First-principles data

harmonic transition-state theory on optB88-vdW//rev-vdW-DF2 predicts that the reaction Ni(acac)2* → Ni(acac)* + acac* on Ni(111) (acac: acetylacetonate) (remark: the same calculation in rev-vdW-DF2 missed its lab check on barriers; close to its periodic image, so may depend on the cell's size; no saddle, and the path may rise further) has a log10 of the forward rate constant in s⁻¹ (200 °C) of 8.3, a log10 of the forward rate constant in s⁻¹ (300 °C) of 9.3, a log10 of the forward rate constant in s⁻¹ (400 °C) of 10.0, a log10 of the backward rate constant in s⁻¹ (300 °C, per site at unit coverages) of 10.0 and a log10 of the reaction probability per collision from the gas (300 °C) of 0.0. r2SCAN+rVV10 gives AlN with the flat-layer hexagonal structure, held unbuckled (pinned to the wurtzite polymorph's (0001) surface mesh, biaxial in-plane strain of 0%) a mean Bader charge of Al of 2.53 e and a mean Bader charge of N of -2.53 e. r2SCAN ΔSCF on r2SCAN+rVV10 geometries gives a C atom (bonded to 3 H and C; one of 2 alike) of intact adsorbed ZnEt2 on β-Si3N4(0001) surface with 6.0 NH2 and 6.0 NH groups per nm² (areal coverage of 0.67 per square nanometer) (remark: its lab check passed, but had no case like this) a core-level C 1s binding energy (from the vacuum level of the adsorbate-free surface, calibrated to one measured line) of 288.59 eV. r2SCAN on r2SCAN+rVV10 geometries predicts that a surface Al atom (bonded to 5 O, and to O of the adsorbate; 0.9 Å below the adsorbate-free surface's top heavy atom) beside the adsorbed product of the step OH* + CF3COOH → O2CCF3* + H2O on hydroxyl-covered (0001) face of alpha-Al2O3 bearing 15.3 bridged OH groups per square nanometre (areal coverage of 0.73 per square nanometer) (remark: the product may have lower forms) has a Bader charge of Al (ground state) of 2.51 e and a Bader charge of Al (with the core hole, counting its charge) of 3.00 e. scalar-relativistic PBE0 gives the Ge–Hg pair (neutral atoms, isolated) (lowest potential curve found, separated-atom asymptote set to zero) (remark: not checked against measurements) an interaction energy (2.4 Å apart) of -0.453 eV. RPBE gives the L12 Al3Sc(111)/L12 Al3Sc(111) interface with 3.5 × 10¹⁴ N atoms/cm² (listed from the bottom up, close-packed rows parallel, the two leads twinned) (remark: the same calculation in r2SCAN missed its lab check; an idealized interface) a work of separation (at the weakest cut) of 1.95 J/m². HSE06 ΔSCF on r2SCAN+rVV10 geometries predicts that an I atom (bonded to In of the surface; accepting 2 H bonds from O) of reacted SiH2I2 (split into SiH2 (on O), I (on Zn) and I (on In)) on am-InGaZnO4 with a surface OH concentration of 6.9 per nm² (areal coverage of 0.86 per square nanometer) (remark: not checked against measurements; one small patch, and a learned potential made the glass; the surface is metastable, as it has a lower form; other products may be lower) has a core-level I 3d5/2 binding-energy shift (relative to I bonded to Si in gaseous SiH2I2) of -2.10 eV. r2SCAN+rVV10//rev-vdW-DF2 predicts that adsorbed CH2CHCC on Al/Co-terminated CoAl(110) (remark: the same calculation in rev-vdW-DF2 missed its lab check; the slab's lower magnetic state isn't used) has a formation energy (against CH4(g) and H2(g)) of 4.86 eV. HSE06 gives the point defect Ga_Mo in 2H-molybdenum diselenide (atoms exchanged with reservoirs of the pure elements) (remark: a hybrid suits this metal reservoir poorly; not checked against measurements) a formation energy with Fermi level in mid gap of 3.81 eV, a most stable charge with Fermi level in mid gap of -1 e, a formation energy with Fermi level at valence band top (charge 0) of 3.99 eV, a formation energy with Fermi level at valence band top (charge -1) of 4.52 eV and a formation energy with Fermi level at valence band top (charge -2) of 5.50 eV. HSE06 on r2SCAN+rVV10 geometries gives the alpha-PbO2-type polymorph of TiO2 with 2 zinc and 4 tantalum co-substituted for titanium in every 12 formula units (lowest-energy configuration found, zero stress) (remark: the same calculation in r2SCAN+rVV10 missed its lab check; these methods wrongly put other TiO2 phases below rutile; the α-PbO2-type cell's phonons weren't tested) an energy relative to the rutile phase of -9.7 meV per formula unit. ωB97X-D3(BJ) gives gaseous HfH2F⁻ (singlet, anion of: fluorodihydridohafnium) a Hf-H distance (center to ligand) of 1.928 Å, a Hf-F distance of 1.937 Å, a F-Hf-H angle of 112 degrees and a H-Hf-H angle of 136 degrees. LDA predicts that monoclinic Hf0.75Zr0.25O2, space group P21/c, doped with aluminum (12.5% of cation sites) and containing 3.12% compensating oxygen vacancies (fully relaxed, single Hf21Zr7Al4O62 SQS) (remark: not checked against measurements) has a shortest edge of the pseudocubic cell of 5.046 Å, a middle edge of the pseudocubic cell of 5.065 Å and a longest edge of the pseudocubic cell of 5.241 Å.